Computed values

[HSE06 on r2SCAN geometries] non-crystalline In–Ga–Zn oxide with [In]:[Ga]:[Zn] = 2:1:2, In atom (neighbours O at 2.16, 2.20, 2.21 and 2.21 Å; nearest metal Zn at 3.07 Å; 1.97 Å from the defect) with the most spin in its sphere at an O vacancy (charge +1; the missing O was bonded to 3 In and 1 Zn; nearest metals In at 2.0 Å, Zn at 2.1 Å, In at 2.2 Å, In at 2.6 Å and Zn at 3.6 Å) (remark: a learned potential made the glass; this form is never the stable one in HSE06): net s spin on the atom (in its PAW sphere) = 0.134 electrons, net p spin on the atom (in its PAW sphere) = 0.087 electrons, net d spin on the atom (in its PAW sphere) = 0.004 electrons
[LAK on r2SCAN geometries] a-InGaZnO4 obtained at a quenching rate of 3 K ps⁻¹, In atom (neighbours O at 2.14, 2.18, 2.19, 2.23, 2.24 and 2.35 Å; nearest metal Ga at 2.96 Å; 4.55 Å from the defect) at interstitial H (charge 0; as H on metal; nearest metals Zn at 1.8 Å, Zn at 1.9 Å, In at 2.5 Å, Ga at 2.8 Å and Zn at 3.4 Å) (remark: a learned potential made the glass; the structure isn't a minimum in HSE06; this form is never the stable one in HSE06): net s spin on the atom (in its PAW sphere) = -0.001 electrons, net p spin on the atom (in its PAW sphere) = 0.000 electrons, net d spin on the atom (in its PAW sphere) = 0.001 electrons
[HSE06 on r2SCAN geometries] non-crystalline In–Ga–Zn oxide with [In]:[Ga]:[Zn] = 1:1:4, O atom (neighbours Zn at 1.92 Å (which has 4 O), Zn at 2.01 Å (4 O), In at 2.18 Å (4 O), In at 2.21 Å (6 O); 3.31 Å from the defect) at an O vacancy (charge +1; the missing O was bonded to 2 In and 2 Zn; nearest metals In at 1.7 Å, Zn at 2.0 Å, Zn at 2.3 Å, Ga at 3.0 Å and In at 3.1 Å) (remark: a learned potential made the glass; this form is never the stable one in HSE06): net s spin on the atom (in its PAW sphere) = 0.005 electrons, net p spin on the atom (in its PAW sphere) = 0.047 electrons
[LAK on r2SCAN geometries] Ga2O3 with an amorphous structure, Ga atom (neighbours O at 1.82, 1.84, 1.87 and 1.88 Å; nearest metal Ga at 2.91 Å; 4.51 Å from the defect) at an O vacancy (charge +1; the missing O was bonded to 4 Ga; nearest metals Ga at 1.7 Å, Ga at 2.1 Å, Ga at 2.2 Å, Ga at 2.3 Å and Ga at 3.3 Å) (remark: a learned potential made the glass; this form is never the stable one in HSE06): net s spin on the atom (in its PAW sphere) = 0.003 electrons, net p spin on the atom (in its PAW sphere) = 0.004 electrons, net d spin on the atom (in its PAW sphere) = 0.002 electrons
[LAK on r2SCAN geometries] amorphous Ga-Zn oxide (Ga:Zn = 1:5), Zn atom (neighbours O at 1.90, 1.98 and 2.00 Å; nearest metal Ga at 2.68 Å; 1.94 Å from the defect) at an O vacancy (charge +1; the missing O was bonded to 1 Ga and 3 Zn; nearest metals Ga at 1.5 Å, Zn at 1.9 Å, Zn at 2.2 Å, Zn at 2.3 Å and Zn at 3.4 Å) (remark: a learned potential made the glass; this form is never the stable one in HSE06): net s spin on the atom (in its PAW sphere) = 0.033 electrons, net p spin on the atom (in its PAW sphere) = 0.052 electrons, net d spin on the atom (in its PAW sphere) = 0.013 electrons
[LAK on r2SCAN geometries] non-crystalline In–Ga–Zn oxide with [In]:[Ga]:[Zn] = 2:2:1, Ga atom (neighbours O at 1.85, 1.86, 1.86 and 1.90 Å; nearest metal In at 2.82 Å; 2.33 Å from the defect) at interstitial H (charge 0; as H on metal; nearest metals In at 2.3 Å, Ga at 2.3 Å, In at 2.4 Å, Ga at 2.4 Å and Ga at 2.9 Å) (remark: a learned potential made the glass; this form is never the stable one in HSE06): net s spin on the atom (in its PAW sphere) = -0.004 electrons, net p spin on the atom (in its PAW sphere) = -0.006 electrons, net d spin on the atom (in its PAW sphere) = 0.001 electrons
[LAK on r2SCAN geometries] non-crystalline In–Ga–Zn oxide with [In]:[Ga]:[Zn] = 2:1:3, In atom (neighbours O at 2.08, 2.08, 2.12, 2.15 and 2.33 Å; nearest metal Ga at 3.00 Å; 4.99 Å from the defect) at an O vacancy (charge +1; the missing O was bonded to 1 In and 2 Zn; nearest metals Zn at 1.5 Å, In at 2.0 Å, Zn at 2.6 Å, Zn at 3.3 Å and Zn at 3.4 Å) (remark: a learned potential made the glass; it may ionize in a larger cell; this form is never the stable one in HSE06): net s spin on the atom (in its PAW sphere) = 0.003 electrons, net p spin on the atom (in its PAW sphere) = 0.001 electrons, net d spin on the atom (in its PAW sphere) = 0.000 electrons
[HSE06 on r2SCAN geometries] amorphous Ga-Zn oxide (Ga:Zn = 2:1), Ga atom (neighbours O at 1.81, 1.82 and 1.84 Å; nearest metal Ga at 2.75 Å; 2.63 Å from the defect) at an O vacancy (charge +1; the missing O was bonded to 3 Ga; nearest metals Ga at 1.5 Å, Ga at 2.2 Å, Ga at 2.6 Å, Zn at 3.3 Å and Ga at 3.3 Å) (remark: a learned potential made the glass; this form is never the stable one in HSE06): net s spin on the atom (in its PAW sphere) = 0.047 electrons, net p spin on the atom (in its PAW sphere) = 0.086 electrons, net d spin on the atom (in its PAW sphere) = 0.018 electrons
[r2SCAN] amorphous Ga-Zn oxide (Ga:Zn = 5:1), Ga atom (neighbours O at 1.85, 1.92, 1.94, 2.01 and 2.02 Å; nearest metal Ga at 3.01 Å; 4.06 Å from the defect) at an O vacancy (charge +1; the missing O was bonded to 3 Ga; nearest metals Ga at 1.5 Å, Ga at 1.9 Å, Ga at 2.2 Å, Ga at 3.2 Å and Ga at 3.6 Å) (remark: a learned potential made the glass; this form is never the stable one in HSE06): net s spin on the atom (in its PAW sphere) = 0.002 electrons, net p spin on the atom (in its PAW sphere) = 0.003 electrons, net d spin on the atom (in its PAW sphere) = 0.001 electrons
[LAK on r2SCAN geometries] amorphous In-Zn-O with In:Zn = 1:2, In atom (neighbours O at 2.08, 2.08, 2.10 and 2.36 Å; H at 1.96 and 2.10 Å; nearest metal Zn at 2.96 Å; 1.91 Å from the defect) at an O vacancy holding two H (charge +1; as two H on metals; the missing O was bonded to 1 In and 3 Zn; nearest metals Zn at 1.7 Å, In at 1.9 Å, Zn at 2.2 Å, Zn at 2.7 Å and In at 3.2 Å) (remark: a learned potential made the glass; this form is never the stable one in HSE06): net s spin on the atom (in its PAW sphere) = -0.006 electrons, net p spin on the atom (in its PAW sphere) = -0.004 electrons, net d spin on the atom (in its PAW sphere) = 0.016 electrons
[r2SCAN] amorphous In-Ga-O with In:Ga = 1:5, In atom (neighbours O at 2.00, 2.08, 2.08, 2.09 and 2.64 Å; nearest metal Ga at 3.10 Å; 6.16 Å from the defect) at an O vacancy (charge +1; the missing O was bonded to 3 Ga; nearest metals Ga at 1.7 Å, Ga at 2.7 Å, Ga at 2.7 Å, Ga at 3.2 Å and Ga at 3.3 Å) (remark: a learned potential made the glass; this form is never the stable one in HSE06): net s spin on the atom (in its PAW sphere) = 0.001 electrons, net p spin on the atom (in its PAW sphere) = 0.000 electrons, net d spin on the atom (in its PAW sphere) = 0.000 electrons
[HSE06 on r2SCAN geometries] amorphous In-Ga-O with In:Ga = 1:1, O atom (neighbours Ga at 1.83 Å (which has 3 O), In at 2.14 Å (5 O), In at 2.21 Å (6 O); 2.89 Å from the defect) at an O vacancy (charge +1; the missing O was bonded to 3 Ga; nearest metals Ga at 1.9 Å, Ga at 2.1 Å, Ga at 2.3 Å, Ga at 3.3 Å and In at 3.4 Å) (remark: a learned potential made the glass; the structure isn't a minimum in HSE06; it may ionize in a larger cell; this form is never the stable one in HSE06): net s spin on the atom (in its PAW sphere) = 0.006 electrons, net p spin on the atom (in its PAW sphere) = 0.039 electrons